{"compound": "Li2CdZrF8", "space_group": "I-4, no. 82", "method": "r²SCAN", "formation energy [eV per atom]": -3.40}
{"compound": "Sc2OSe2", "space_group": "C2/m, no. 12", "method": "r²SCAN shifted to the HSE06 gap", "static refractive index n(0)": 2.57, "electronic part of the relative permittivity (ε_el)": 6.58, "real refractive index (589 nm)": 2.79, "long-wavelength Δn": 0.376, "Δn(589 nm)": 0.576, "direct absorption edge (α = 1 μm⁻¹) [eV]": 2.59}
{"compound": "C12H8Cl2N2Pb", "space_group": "C2/c, no. 15", "method": "r²SCAN+rVV10", "elastic stiffness C46 [GPa]": -0.7}
{"compound": "Rh2Se2BrCl", "space_group": "Cm", "method": "r²SCAN+rVV10", "average electron effective mass [m_e]": 0.56}
{"compound": "CaB4O6F2", "space_group": "P-1, no. 2", "method": "r²SCAN shifted to the HSE06 gap", "refractive index along c* at a wavelength of 589 nm": 1.45, "589 nm refractive index along an indicatrix axis inclined at 11° to a": 1.52, "n(589 nm) at 18° from the b axis": 1.52}
{"compound": "Y2ScIrGa3Ge2", "space_group": "Amm2, no. 38", "method": "r²SCAN", "V/N [Å^3/atom]": 18.9}
{"compound": "Sr2GaSbP", "space_group": "P21/m", "method": "r²SCAN+rVV10", "Bader volume averaged over Sr sites [Å³]": 21.1, "Bader volume averaged over Ga sites [Å³]": 24.1, "Bader volume averaged over Sb sites [Å³]": 48.1, "Bader volume averaged over P sites [Å³]": 35.2}
{"compound": "RbK3Zn2Pb2", "space_group": "Pm, no. 6", "method": "HSE06", "computed bandgap energy [eV]": 0.47}
{"compound": "Ca3Au8Ge3", "space_group": "C2/m, no. 12", "method": "r²SCAN", "ρλ along the worst axis [×10⁻¹⁶ Ω m²]": 27.0}
{"compound": "Mg7Zr2", "space_group": "P-31m, no. 162", "method": "r²SCAN", "Zr 4d electron count per atom (filled states)": 3.6, "occupied Zr 4d band centre relative to E_F [eV]": -1.18}
{"compound": "LiSc2TaN4", "space_group": "Fmm2, no. 42", "method": "r²SCAN", "distance to the convex hull [meV per atom]": 7, "cohesive energy [eV per atom]": 6.31, "mass density [g/cc]": 6.39, "formation enthalpy with spin-orbit coupling [eV per atom]": -1.719}
{"compound": "CeYSeS", "space_group": "R3m", "method": "r²SCAN", "net magnetization [μ_B/atom]": 0.30}
{"compound": "SrPb2Br6·5H2O", "space_group": "C2/c, no. 15", "method": "r²SCAN", "formation energy [eV per atom]": -1.24}
{"compound": "Al2CrS4", "space_group": "P-1, no. 2", "method": "r²SCAN", "effective electron mass at 5° to the [1−11] direction [m_e]": 0.30, "effective electron mass at 11° to the [1−1−1] direction [m_e]": 1.8, "effective electron mass at 26° to the [110] direction [m_e]": 9.4}
{"compound": "NbPt8Ga2", "space_group": "C2/m", "method": "r²SCAN", "V/N [Å^3/atom]": 15.3}
{"compound": "Mn2CoNi2PtAl2", "space_group": "P-4m2, no. 115", "method": "r²SCAN", "Mn local moment [μ_B]": 3.61, "Co local moment [μ_B]": 1.52, "Pt local moment [μ_B]": 0.24, "Al local moment [μ_B]": -0.05}